DFT results

lanthanum ruthenium phosphide La2RuP (Amm2)
functional: r2SCAN
mean interband ε″ (800–2500 nm): 34

calcium ruthenium iridium phosphide CaRuIrP2 (P3221)
functional: r2SCAN
mean interband ε″ (800–2500 nm): 19

ZrRuGa2 (P21/m)
functional: r2SCAN
mean interband ε″ (800–2500 nm): 34

Sr3Ga4Sn2 (C2/m)
functional: r2SCAN
mean interband ε″ (800–2500 nm): 12

NbZn3Ga3 (R-3m)
functional: r2SCAN
mean interband ε″ (800–2500 nm): 20

Hf3Zr3RhBi2 intermetallic (P-62m)
functional: r2SCAN
mean interband ε″ (800–2500 nm): 31

SrLa3Co (Cmmm)
functional: r2SCAN
mean interband ε″ (800–2500 nm): 37

YSc2Al9 (P4/mmm)
functional: r2SCAN
mean interband ε″ (800–2500 nm): 13

palladium copper germanide Pd6Cu2Ge (C2/m)
functional: r2SCAN
mean interband ε″ (800–2500 nm): 56

Y2Pd5Ag intermetallic (Pbam)
functional: r2SCAN
mean interband ε″ (800–2500 nm): 5.1

Mg4Pt2InGa intermetallic (P-6m2)
functional: r2SCAN
mean interband ε″ (800–2500 nm): 18

ruthenium arsenide Ru2As3 (C2/m)
functional: r2SCAN
mean interband ε″ (800–2500 nm): 18

TiNbNi6 intermetallic (P-6m2)
functional: r2SCAN
mean interband ε″ (800–2500 nm): 33

palladium gallium antimonide Pd8Ga2Sb (C2/m)
functional: r2SCAN
mean interband ε″ (800–2500 nm): 34

HfTa3Ga2 intermetallic (Fmm2)
functional: r2SCAN
mean interband ε″ (800–2500 nm): 29

RhZnAl2 intermetallic (I-4m2)
functional: r2SCAN
mean interband ε″ (800–2500 nm): 15

hafnium tantalum carbide Hf5TaC4 (C2/m)
functional: r2SCAN
mean interband ε″ (800–2500 nm): 33

Pt3CuGa intermetallic (C2/c)
functional: r2SCAN
mean interband ε″ (800–2500 nm): 38

calcium gallium nitride Ca2GaN (P21/m)
functional: r2SCAN
mean interband ε″ (800–2500 nm): 6.5

lanthanum ruthenium rhodium silicide La2Ru3RhSi4 (P-4m2)
functional: r2SCAN
mean interband ε″ (800–2500 nm): 22

rhodium gallium germanide RhGaGe2 (Cmcm)
functional: r2SCAN
mean interband ε″ (800–2500 nm): 29

YPd15Sn4 (P4/mmm)
functional: r2SCAN
mean interband ε″ (800–2500 nm): 46

SbTeSe3 (P21/m)
functional: r²SCAN+rVV10
mean interband ε″ (800–2500 nm): 22

zirconium rhodium phosphide Zr3Rh4P4 (Immm)
functional: r2SCAN
mean interband ε″ (800–2500 nm): 30

ZrTi4Ru (C2/m)
functional: r2SCAN
mean interband ε″ (800–2500 nm): 39

Zr2Ir2Zn intermetallic (Immm)
functional: r2SCAN
mean interband ε″ (800–2500 nm): 35

rhodium iridium oxide RhIrO4 (Cmmm)
functional: r2SCAN
mean interband ε″ (800–2500 nm): 12

SrPtAuBi2 intermetallic (P21/m)
functional: r²SCAN+rVV10
mean interband ε″ (800–2500 nm): 33

Hf5Rh6Pd intermetallic (Immm)
functional: r2SCAN
mean interband ε″ (800–2500 nm): 31

HfNb2Mn intermetallic (Immm)
functional: r2SCAN
mean interband ε″ (800–2500 nm): 43

CaPdSn3 (I4mm)
functional: r2SCAN
mean interband ε″ (800–2500 nm): 38

iridium silicide Ir3Si2 (P-3m1)
functional: r2SCAN
mean interband ε″ (800–2500 nm): 13